First-principles data

- amorphous HfO2 with 6.7 OH per 100 Å² of surface, reaction O-H* + Ru(EtCp)2 → O-Ru(EtCp)* + EtCpH (Ru(EtCp)2 = bis(ethylcyclopentadienyl)ruthenium) at a full inhibitor layer of bis(dimethylamino)dimethylsilane (bound by SiMe2(NMe2)2 + H* → SiC4H12N* + C2H7N; 1.7 per nm²), cell footprint 1.19 nm²: ωB97M-V//r2SCAN+rVV10 (remark: not checked against measurements; a surface atom is drawn up, over an unknown barrier; one patch of a glass that a learned potential made; the separated products may be too high) reaction energy (from the separated reactants to the separated products) 3.58 eV
- H-transfer step from adsorbed CCHCHCHCCHC to the Ru(10-11) surface, CCHCHCHCCHC* → CCHCCHCHCC* + H*: RPBE//rev-vdW-DF2 (remark: not checked against measurements) reaction energy (each species adsorbed separately) 0.16 eV
- Si0.5Ge0.5(100)-(2×1) with one Cl per dimer atom, etch step (*Si)GeCl3 → *SiCl + GeCl2(g) (GeCl2 leaving; once the site has reacted with 2 Cl2), four-coordinate germanium site, initial bond distances 2.17, 2.17 and 2.17 Å to chlorine and 2.52 Å to silicon, 1.22 nm² cell: rev-vdW-DF2//r2SCAN+rVV10 (remark: not checked against measurements; includes the strain of a crowded layer; one random arrangement of the alloy) reaction energy (to the separated products, at the best site found) -0.48 eV, reaction energy (to the adsorbed products, before desorption) -0.73 eV
- amorphous Si3N4 with 4.3 NH2 and 4.3 NH per nm², reaction Ru(PhEt)(Et-chd) → Ru(PhEt)* + Et-chd (Ru(PhEt)(Et-chd) = (1-ethyl-1,4-cyclohexadiene)(ethylbenzene)ruthenium), 1.16 nm² cell: optB88-vdW//r2SCAN+rVV10 (remark: not checked against measurements; its edge-sharing tetrahedra may be unusually reactive; one patch of a glass that a learned potential made; the slab has a lower form) reaction energy (from the separated reactants to the adsorbed products) 0.89 eV, reaction energy (from the separated reactants to the separated products) 1.62 eV, desorption energy of the gaseous product 0.73 eV